DFT results

CaHf4S8 [R-3m], Ti substituting for Hf (site 1 of 2), 1 in 8 by r2SCAN+rVV10 → substitution energy E<sub>sub</sub> 0.4 eV
Ti4CoCu3 [I4mm], neutral Ti-on-Cu antisite (next to 4 Co, 4 Cu and 6 Ti), 32-atom cell by HSE12s → density of states N(E) averaged over approximately E<sub>F</sub> ± 0.4 eV 0.615 states/eV per atom
tetragonal Zr<sub>3</sub>Pd<sub>5</sub> [#123], (110) slab, 9.7 Å thick layer by DFT-r2SCAN → surface energy per unit area 1.5 J m⁻²
fluorite-type NiSi<sub>2</sub>, substitutional Rh impurity at the Ni site (RhNi), substituted fraction x = 1/8 by DFT-r2SCAN → density of states N(E) averaged over approximately E<sub>F</sub> ± 0.4 eV 0.246 states/eV per atom
tetragonal Ti<sub>2</sub>CoCu [#99], substitutional Nb impurity at the Ti site (NbTi) (next to 2 Co, 4 Cu and 8 Ti), substituted fraction x = 1/16 by DFT-PBEsol → substitution energy E<sub>sub</sub> 0.2 eV
clinopyroxene CaFeGe<sub>2</sub>O<sub>6</sub>, (001) slab, 7.8 Å thick layer by DFT-HSE06 (remark: doubtful: this k-mesh is coarse for a metal) → conduction band minimum below the vacuum level 2.8 eV
La2PdGa10 [I4/mmm] by DFT-PBEsol (remark: without LO-TO splitting) → ω<sub>max</sub>(Γ) 253 cm^-1
triclinic ordered Hf<sub>0.5</sub>Zr<sub>0.5</sub>S<sub>0.75</sub>Se<sub>1.25</sub> [#1], neutral S monovacancy (VS) (site 2 of 3), supercell size: 48 atoms by rVV10 (remark: doubtful: the moment doesn't fit the electron count, so bands are partly filled on this k-mesh) → M<sub>tot</sub> per cell 1.054 Bohr magnetons, highest spin magnetic moment among all atomic sites 0.189 Bohr magnetons